Simulation summary

crystal; symmetry; system; method; remark; isotropic ⁶⁷Zn hyperfine coupling a [MHz]; axial ⁶⁷Zn hyperfine coupling b (A∥ = a + 2b) [MHz]
wurtzite ZnO; P63mc; Ag on Zn's site next to Al on Zn's site, charge +1, spin 1/2, about C1 symmetry, nucleus: Zn with 4 O at 1.96 to 1.99 Å, 3.36 Å from the atom with the most spin; PBEsol on HSE06 geometries; the isotropic part lacks core polarization; -5.20; 1.13